Calculated properties

formula	space group	functional	atomic volume [Å³ per atom]
CsRbLi2Zn2O4	#21	PBEsol	14.4
SrAgSi3 (strontium silver silicide)	#107	r2SCAN	19.7